AlPd₉V₂ (P4/mmm) / DFT (r2SCAN) / bulk modulus: 184 GPa